DFT results

According to hybrid DFT (HSE06), MnRuIrGa (space group R3m) has a calculated VBM–CBM gap of 0.00 eV.